{"formula": "amorphous InGaZnO4", "case": "In atom (bonded to 6 O; 3.17 Å from the defect) at an O vacancy (charge +2; the missing O was bonded to 1 In and 3 Zn; nearest metals Zn at 2.0 Å, Zn at 2.1 Å, In at 2.3 Å, Zn at 2.6 Å and In at 3.2 Å)", "xc": "r²SCAN", "remark": "not checked against measurements; a learned potential made the glass; without the cell's charged background, about 0.2 eV higher per unit of positive charge; with the core hole its sign may differ", "initial-state indium 1s core-electron binding energy minus its mean value in the film without defects [eV]": 0.15, "In 1s binding energy shift in the initial-state approximation, relative to the same atom without the defect [eV]": 0.17}